Simulation summary

When Cr3AlMg2S8 (R-3m) is calculated with r2SCAN, the atomic volume is 18.8 A^3/atom.
When GaLaTe2 (R-3m) is calculated with r2SCANh, the static dielectric constant is 28.0.
When Ni5Li3O10 (P1) is calculated with r2SCAN+U, the phonon mean free path at 50% cumulative lattice thermal conductivity at 300 K (BTE, r2SCAN+U) is 26.9 nm, the Γ_4ph/Γ_total of heat-carrying phonons at 300 K (r2SCAN+U, BTE) is 6.3 % and the normalised phonon thermal conductivity κ_ph/κ_ph,bulk at grain size d = 50 nm and T = 300 K (r2SCAN+U) is 61.9 %.
When orthorhombic InYO3 is calculated with DD-r2SCANH with spin-orbit coupling, the DD-r2SCANH minimum direct gap minus fundamental gap is 0.00 eV.
We ran r2SCAN, harmonic on Zn4InGaO7 (P63/mmc) and found that its RMS displacement of In along one axis at 298 K (r2SCAN) is 0.069 Å.
When AgZrMg (P4/nmm) is calculated with Meep, on r2SCAN, the contrast of the reticle's dense line/space pattern is 93.8 % and the mask's best-focus shift between two pitches is 12.5 nm.
We ran strained cells' levels (r2SCAN, without spin-orbit coupling) on Sr2SbBr (R-3m) (temperature: 900, bands: hse06, carriers: holes, doping: 19) and found that its hole deformation potential is 1.9 eV.
We ran Boltzmann transport at a constant relaxation time (r2SCAN's bands fitted to HSE06's, with spin-orbit coupling) on Mg5Te4S (I-4) (temperature: 900, bands: hse06, doping: 20) and found that its S (p-type, 10²⁰ cm⁻³, 900 K, constant τ) is 345 μV/K, its transport effective mass of holes for p = 10²⁰ cm⁻³ at 900 K is 2.22 m₀, its N_v*K* for holes (p = 10²⁰ cm⁻³, T = 900 K) is 1.0, its (S²σ)_max for hole doping (CRTA, τ = 10 fs, T = 900 K) is 27.4 μW/(cm K²), its maximum p-type power factor along the best axis at 900 K (τ = 10 fs) is 28.1 μW/(cm K²) and its p-type PF_best/PF_worst at 900 K and the optimal doping for the best axis is 1.1.
We ran r2SCAN+rVV10 on In2AgAsSe2 (I-4m2) and found that its magnetic moment per atom is 0.00 μB per atom.
When the GaInPd2(10-11) surface (P6_3/mmc) is calculated with r2SCAN, the surface energy σ is 1.22 J/m2.
When ScBiS3 (Pnma) is calculated with r2SCAN, the atomic volume is 23.7 A^3/atom.
When BIBO (BiB3O6) is calculated with Meep, on r2SCAN with the gap of HSE06, the efficiency of one zone of a flat lens at a wavelength of 365 nm is 42 %.